DFT results

a substrate-free HfO2 film with a thickness of 8 cation layers, cut parallel to the (011) plane of the polar Pca21 crystal (biaxially strained by +3%, bare surfaces, polar axis [001], surface polarity assigned as cut) was studied in one-shot HSE06 on r2SCAN+rVV10 orbitals and geometries (remark: not checked against measurements; the film left that phase as it relaxed, and what it became depends on the search; the k-mesh can miss a band edge), where its ionization potential (IP) on the positive-polarization side equals 7.05 eV, its ionization energy (IE) at the face with negative polarization charge equals 7.05 eV, its electron affinity of the positive polar surface equals 1.47 eV, its electron affinity (EA) on the face with negative polarisation charge equals 1.47 eV and its theoretical band gap (counting any surface states) equals 5.6 eV.